Computed values

With r²SCAN, we obtain for PtCrGeO$_6$ (P4$_2$nm) a principal EFG component V$_{zz}$ at the Cr site of -7.36 ×10²¹ V/m², a η of the EFG at Cr of 0.23, a magnitude of the Cr quadrupole coupling constant of 26.7 MHz, a max. NQR freq. (Cr) of 13.5 MHz, a principal EFG component V$_{zz}$ at the Ge site of 2.54 ×10²¹ V/m² and a η of the EFG at Ge of 0.93.